Computed values

According to RPBE on rescaled r²SCAN geometries, an isolated 1.29 nm thick (100) slab of NiAl (nickel monoaluminide) (space group No. 221) (ordered array of 6.1 hydrogen adatoms per nm² on the upper face of 9 atomic layers ending in aluminum on both sides) (remark: not checked against measurements) has an energy of adsorption per hydrogen atom from 1/2 H$_{2}$, negative when bound, neglecting zero-point vibrations of -0.29 eV.